transition-state theory on RPBE with r2SCAN+rVV10's prefactor gives an isolated Pt adatom on Cu(100) (remark: the same calculation in r2SCAN+rVV10 missed its lab check on barriers) a single-path hopping rate in the most favourable direction at 25 °C of 0.00095 s⁻¹, a single-path hopping rate in the most favourable direction at 100 °C of 1.2 s⁻¹, a single-path hopping rate in the most favourable direction at 250 °C of 4100 s⁻¹ and a single-path hopping rate in the most favourable direction at 400 °C of 370000 s⁻¹.
transition-state theory on r2SCAN+rVV10 gives an isolated Mo adatom on Ru(0001) with 25% Zr in the top layer (remark: not checked against measurements; the added element's arrangement is assumed) a single-path hopping rate in the most favourable direction at 25 °C of 5.3e-24 s⁻¹, a single-path hopping rate in the most favourable direction at 100 °C of 8.9e-17 s⁻¹, a single-path hopping rate in the most favourable direction at 250 °C of 1.5e-08 s⁻¹ and a single-path hopping rate in the most favourable direction at 400 °C of 0.00057 s⁻¹.